Computed values

[PBEsol ΔSCF on r2SCAN+rVV10 geometries] α-cristobalite SiO2(101) with 4.9 Q³ silanols/nm², surface O atom (bonded to H and Si, and to Hf of the adsorbate; level with the adsorbate-free surface's top heavy atom) beside reacted Hf(OEt)4 (turned into C8H21HfO4 (with H from the slab, on O)), surface coverage 0.61 nm⁻² (remark: its lab check passed, but had no case like this; other products may be lower): core-level O 1s binding energy (from the vacuum level of the adsorbate-free surface, calibrated to one measured line) = 538.79 eV, core-level O 1s binding-energy shift (relative to the substrate's own line) = 0.85 eV